formula	space group	functional	result
ordered Cs1.5Na0.5ZnCl4	No. 164	r2SCAN+rVV10	electrons per atom (filled shells, Cs 5p) 6.0; band centre from the valence band top (filled shells, Cs 5p) -5.92 eV; electrons per atom (filled shells, Zn 3d) 10; band centre from the valence band top (filled shells, Zn 3d) -4.68 eV; electrons per atom (filled shells, Cl 3p) 5.7; band centre from the valence band top (filled shells, Cl 3p) -1.06 eV
Ta3SiS6	No. 193	r2SCAN meta-GGA	electrons per atom (filled shells, Ta 5d) 4.0; electrons per atom (filled shells, Si 3p) 1.9; electrons per atom (filled shells, S 3p) 4.4; band centre from the Fermi level (filled shells, S 3p) -4.11 eV
K2NiF4-type barium orthoplumbate	-	r2SCAN meta-GGA	electrons per atom (filled shells, Ba 5p) 5.9; band centre from the valence band top (filled shells, Ba 5p) -10.74 eV; electrons per atom (filled shells, Pb 6s) 0.9; band centre from the valence band top (filled shells, Pb 6s) -6.64 eV; electrons per atom (filled shells, Pb 6p) 0.9; band centre from the valence band top (filled shells, Pb 6p) -2.99 eV
MnSb2S4	No. 12	r2SCAN+rVV10	electrons per atom (filled shells, Mn 3d) 5.3; band centre from the valence band top (filled shells, Mn 3d) -2.84 eV; electrons per atom (filled shells, Sb 5s) 1.9; band centre from the valence band top (filled shells, Sb 5s) -8.68 eV; electrons per atom (filled shells, Sb 5p) 2.4; electrons per atom (filled shells, S 3p) 4.7
Hg2K3	No. 71	r2SCAN meta-GGA	electrons per atom (filled shells, K 3p) 6.0; band centre from the Fermi level (filled shells, K 3p) -15.89 eV; electrons per atom (filled shells, Hg 5d) 10; band centre from the Fermi level (filled shells, Hg 5d) -7.62 eV
In7Ba2Ge	No. 115	r2SCAN meta-GGA	electrons per atom (filled shells, Ge 4s) 1.6; band centre from the Fermi level (filled shells, Ge 4s) -7.95 eV; electrons per atom (filled shells, Ge 4p) 2.8; band centre from the Fermi level (filled shells, Ge 4p) -2.71 eV
Rh9YCa2	No. 166	r2SCAN meta-GGA	electrons per atom (filled shells, Y 4d) 1.9; band centre from the Fermi level (filled shells, Y 4d) -2.47 eV; electrons per atom (filled shells, Rh 4d) 8.3; band centre from the Fermi level (filled shells, Rh 4d) -2.44 eV
K3Ac2NpSe6	C2/m	r2SCAN+rVV10	electrons per atom (filled shells, K 3p) 6.0; band centre from the valence band top (filled shells, K 3p) -13.98 eV; electrons per atom (filled shells, Ac 6d) 1.8; electrons per atom (filled shells, Ac 5f) 0.4; band centre from the valence band top (filled shells, Ac 5f) -2.45 eV; electrons per atom (filled shells, Np 6d) 1.8
YPtZn	Pnma	r2SCAN meta-GGA	electrons per atom (filled shells, Y 4d) 2.2; band centre from the Fermi level (filled shells, Y 4d) -2.80 eV; electrons per atom (filled shells, Pt 5d) 9.1; band centre from the Fermi level (filled shells, Pt 5d) -3.58 eV; electrons per atom (filled shells, Zn 3d) 10; band centre from the Fermi level (filled shells, Zn 3d) -7.34 eV
C8H9I3O2Te	P-1	r2SCAN+rVV10	electrons per atom (filled shells, Te 5s) 1.8; band centre from the valence band top (filled shells, Te 5s) -11.32 eV; electrons per atom (filled shells, Te 5p) 3.2; band centre from the valence band top (filled shells, Te 5p) -3.57 eV; electrons per atom (filled shells, I 5p) 5.1; band centre from the valence band top (filled shells, I 5p) -1.52 eV
AuGeF6	P-1	r2SCAN+rVV10	electrons per atom (filled shells, Au 5d) 9.2; band centre from the valence band top (filled shells, Au 5d) -1.82 eV; electrons per atom (filled shells, Ge 4s) 0.5; band centre from the valence band top (filled shells, Ge 4s) -8.60 eV; electrons per atom (filled shells, Ge 4p) 0.7; band centre from the valence band top (filled shells, Ge 4p) -5.68 eV
Ga2Ni9Te	No. 123	r2SCAN meta-GGA	electrons per atom (filled shells, Te 5s) 1.7; band centre from the Fermi level (filled shells, Te 5s) -13.62 eV; electrons per atom (filled shells, Te 5p) 4.1; band centre from the Fermi level (filled shells, Te 5p) -6.44 eV